r2SCAN on HSE06 geometries run on ordered Hf0.5Zr0.5O2 (Pc, monoclinic), Ga–F complex (Ga_Hf–F_O), polar orthorhombic phase, Hf and Zr in alternate (001) planes, charge -1, spin 1/2, on the O site with 2 Hf and 1 Zr at a mean 2.11 Å, about C1 symmetry, nucleus: Ga with 3 O at 1.97 to 2.00 Å, part of the defect and with the most spin (remark: this charge is never the stable one; the isotropic part lacks core polarization; in a test radical the isotropic part was over 25% off the all-electron value) finished: isotropic hyperfine parameter a(⁶⁹Ga) = 7324 MHz, Ga-69 dipolar hyperfine constant A_dip (A∥ = A_iso + 2A_dip) = 46.1 MHz
DD-PBE0 on HSE06 geometries run on 4H-SiC, Ga–B complex (Ga_Si–B_Si), 4H polytype, charge -1, spin 1/2, on the hexagonal site of Si and the hexagonal site of Si, about C1 symmetry, nucleus: Si with 4 C at 1.88 to 1.90 Å, 1.89 Å from the atom with the most spin (remark: the isotropic part lacks core polarization) finished: ²⁹Si isotropic hf coupling (Axx + Ayy + Azz)/3 = 18.1 MHz, anisotropic part b of the silicon-29 hyperfine interaction (where A∥ = a + 2b) = 0.32 MHz
PBEsol ΔSCF on r2SCAN+rVV10 geometries run on bare Mo(110), N atom (in C2H6N; bonded to 2 C, and to 2 Mo of the surface) of reacted W(NtBu)2(NMe2)2 (split into C10H24N3W (on Mo) and C2H6N (on Mo)), coverage 0.65 per nm² (remark: its lab check passed, but had no case like this; other products may be lower) finished: N 1s binding energy (referenced to the Fermi level, calibrated to one measured line) = 398.69 eV
r2SCAN+rVV10//rev-vdW-DF2 run on the reaction Rh(EtCp)(cod)* → Rh(cyclo[CCH2CH2CHCHCH2CH2CH])(EtCp)* + H* on Rh(211) precovered with 7.9 O per nm², 1.78 nm² cell, cod: 1,5-cyclooctadiene (remark: the same calculation in rev-vdW-DF2 missed its lab check on clean surfaces' barriers; the layer rearranges into a higher form than its reference, and a lower one may exist; the slab's lower magnetic state isn't used) finished: reaction barrier measured from the adsorbed reactant = 0.57 eV, TS energy vs. gas-phase reactant = -1.31 eV
transition-state theory on PBEsol with r2SCAN+rVV10's prefactor run on single Bi adatom on 1L-MoTe2 (remark: the same calculation in r2SCAN+rVV10 missed its lab check on barriers; a closer site of lower spin may have been missed) finished: single-path hopping rate in the most favorable direction at 25 °C = 1.2e+10 s⁻¹, single-path hopping rate in the most favorable direction at 100 °C = 2.6e+10 s⁻¹
HSE06 on r2SCAN geometries run on amorphous indium-gallium oxide (1:5 In:Ga), O atom (bonded to 3 Ga; 3.79 Å from the defect) at an O vacancy (charge +2; the missing O was bonded to 3 Ga; nearest metals Ga at 2.1 Å, Ga at 2.4 Å, Ga at 3.0 Å, Ga at 3.1 Å and Ga at 3.6 Å) (remark: such values missed their lab check; a learned potential made the glass; includes a lasting rearrangement of the glass) finished: ¹⁷O C_Q = 5.21 MHz
DFT (r2SCAN) run on amorphous Ga-Zn oxide (Ga:Zn = 1:2), Zn atom (bonded to 4 O; 2.83 Å from the defect) at interstitial H (charge -1; as H on metal; nearest metals Ga at 1.6 Å, Zn at 1.7 Å, Zn at 2.8 Å, Ga at 3.1 Å and Zn at 3.4 Å) (remark: not checked against measurements; a learned potential made the glass; usually not the lowest form at this charge; includes a lasting rearrangement of the glass; without the cell's charged background, about 0.2 eV higher per unit of positive charge; with the core hole its sign may differ) finished: initial-state Zn 1s core-level binding energy shift relative to the Zn average in the defect-free film = 0.09 eV, initial-state Zn 1s core-level binding energy shift relative to the same atom in the defect-free structure = 0.11 eV
r2SCAN+rVV10 run on initially bare tetragonal SrTiO3(001), SrO-ended, after replacing 2.5 O per nm² by S, 1.21 nm² cell (remark: from a provisional projection) finished: average S–Ti ICOHP of added S atoms bonded to 4 Sr and 1 Ti = -1.83 eV, mean ICOBI bond order per S–Ti bond for added S bonded to 4 Sr and 1 Ti = 0.39, average ICOHP per S–Sr bond, added S bound to 4 Sr and 1 Ti = -1.18 eV, mean S–Sr ICOBI bond order of added S atoms bonded to 4 Sr and 1 Ti = 0.19